rev-vdW-DF2 predicts that a sheet of TiTe2 in R3m (4 layers) (remark: doubtful) has a DOS within ~0.2 eV of EF of 0.474 states/eV per atom.
GGA-PBEsol gives a sheet of 1T-NbS2 in P-3m1 (5 layers) a DOS within ~0.2 eV of EF of 0.565 states/eV per atom.
GGA-PBE gives a (110) slab of half-Heusler MgPtSb (film 9.0 angstroms in thickness) a DOS within ~0.2 eV of EF of 0.531 states/eV per atom.
GGA-PBE predicts that a (100) slab of tetragonal AgAl3La in I4mm, No. 107 (film 10.9 angstroms in thickness) has a DOS within ~0.2 eV of EF of 0.518 states/eV per atom.
r²SCAN predicts that a (100) slab of orthorhombic MnO4V in Cmmm, No. 65 (film 12.6 angstroms in thickness) has a DOS within ~0.2 eV of EF of 0.248 states/eV per atom, a spin polarization near the Fermi level of 99.86 % and a maximum site-projected spin moment of 2.670 μB.
GGA-PBE gives tetragonal NiRuSi2 in P4/mmm, No. 123 a DOS within ~0.2 eV of EF of 0.341 states/eV per atom and a mean Fermi velocity ⟨vF⟩ of 4.767 10⁵ m/s.
GGA-PBEsol predicts that MoNiSi in F-43m has a DOS within ~0.2 eV of EF of 1.122 states/eV per atom, a mean Fermi velocity ⟨vF⟩ of 2.070 10⁵ m/s, a spin polarization near the Fermi level of 18.13 % and a maximum site-projected spin moment of 0.898 μB.
PBE+D3(BJ) predicts that a nanosheet of monoclinic S4SnV in P2/m, No. 10 (2-layer slab) has a DOS within ~0.2 eV of EF of 0.373 states/eV per atom, a spin polarization near the Fermi level of 67.96 % and a maximum site-projected spin moment of 0.697 μB.
optB88-vdW predicts that a nanosheet of monoclinic S4VW in C2/m, No. 12 (1 ML) has a DOS within ~0.2 eV of EF of 0.510 states/eV per atom.
LDA (VWN)+SOC predicts that a (001) slab of cubic Pt in Fm-3m, No. 225 (film 7.8 angstroms in thickness) has a DOS within ~0.2 eV of EF of 1.649 states/eV per atom.
RPBE predicts that LaNiBN in P4/nmm has a DOS within ~0.2 eV of EF of 0.455 states/eV per atom.
RPBE predicts that a (010) slab of orthorhombic ordered W0.5Mo0.5Ge0.5Si1.5 in Amm2, No. 38 (film 6.8 angstroms in thickness) has a DOS within ~0.2 eV of EF of 0.638 states/eV per atom.